{"formula": "BaK2S2", "sg": "P-3m1", "case": "+1% uniaxial strain along [11-20], other dimensions held", "xc": "B3PW91", "computed band gap [eV]": 4.2}
{"formula": "Li₂H₂SbCl", "sg": "Pm", "xc": "DFT (PBE)", "computed band gap [eV]": 0.4}
{"formula": "CaMg₄Y", "sg": "F4̄3m", "xc": "DFT (PBEsol)", "computed band gap [eV]": 0.0}
{"formula": "ScGe₂SbS₅", "case": "2D sheet, isotropic in-plane strain of +0.5%", "xc": "hybrid DFT (HSE06)", "computed band gap [eV]": 1.2}